When the orthorhombic Zn<sub>3</sub>Y (0 0 1) surface [Pnma] (5.0 Å film) is calculated with PBEsol, the surface energy σ is 1.35 J/m^2.
We ran HSE06 on the monoclinic MnTiO<sub>4</sub> (0 0 1) surface [P2/c] (9.7 Å film) (remark: not the ground state) and found that its surface energy σ is 1.31 J/m^2.
We ran PBEsol on the cubic Ru<sub>2</sub>TiSi (1 1 0) surface [Fm-3m] (14.7 Å film) and found that its surface energy σ is 2.77 J/m^2.
We ran r2SCAN+rVV10 on the orthorhombic CoHfSi<sub>3</sub> (1 0 0) surface [Cmmm] (3.8 Å film) and found that its surface energy σ is 2.07 J/m^2.
When the (010) surface of Pt6Ni5Si [Cmmm] (17.3 Å film) is calculated with PET-OMat-S (machine-learned potential), the surface energy σ is 2.06 J/m^2.
We ran HSE06 on the (10-10) surface of La6RuSn2 [P-62m] (14.5 Å film) (remark: doubtful: it includes the strain energy of another functional's geometry) and found that its surface energy σ is 0.84 J/m^2.
We ran PET-OMat-S (machine-learned potential) on the tetragonal PtCo<sub>2</sub>Fe (1 1 0) surface [P4mm] (7.4 Å film) and found that its surface energy σ is 2.26 J/m^2.
When the trigonal Cd<sub>6</sub>Se<sub>5</sub>Te (10-10) surface [P31m] (19.6 Å film) is calculated with r2SCAN, the surface energy σ is 0.32 J/m^2.
We ran HSE06 on the hexagonal BiAgSr (11-20) surface [P6<sub>3</sub>mc] (9.8 Å film) (remark: doubtful: it includes the strain energy of another functional's geometry) and found that its surface energy σ is 0.61 J/m^2.
We ran MEAM (force field) on the orthorhombic Pd<sub>3</sub>V<sub>2</sub> (0 0 1) surface [Cmcm] (8.7 Å film) and found that its surface energy σ is 1.97 J/m^2.
When the (11-20) surface of ScZr2Rh4Zn [R-3m] (4.5 Å film) is calculated with PET-MAD-S 1.6 (machine-learned potential), the surface energy σ is 1.71 J/m^2.
We ran PET-OMat-S (machine-learned potential) on the monoclinic NiTaHfSi<sub>2</sub> (0 1 0) surface [C2/m] (3.8 Å film) and found that its surface energy σ is 2.26 J/m^2.